First-principles data

| formula | system | method | remark | shortest Ti_ads–Ti_surf distance [Å] | minimum bond length from adsorbed-species chlorine to surface titanium [Å] | maximum Ti–Cl bond distance in the adsorbate [Å] |
|---|---|---|---|---|---|---|
| TiCl4 on Si-terminated C54 TiSi2(111) with a preadsorbed titanium density of 17.6 × 10¹⁴ atoms/cm² | 1.36 nm² cell | rev-vdW-DF2 | it may split as it lands | 2.69 | 2.37 | 2.63 |